Simulation summary

1. an As dangling bond (backed by two Ga and one Al) with added Cl near the interface of Al2O3 on As-terminated GaAs(001), 1.0 Å into the GaAs from interface 2, the lower As-terminated (001) face of GaAs against Al2O3: HSE06 (remark: one site in one model; the site was built around H, so may be tight; a lower structure may be missing; the passivant also bonds to other atoms; not checked against measurements) passivation reaction energy (negative if exothermic) exchanging atoms with Cl2 molecules (Fermi level at mid-gap of GaAs) -0.32 eV, passivation reaction energy (negative if exothermic) from HCl, releasing 1/2 H2 (Fermi level at mid-gap of GaAs) 0.66 eV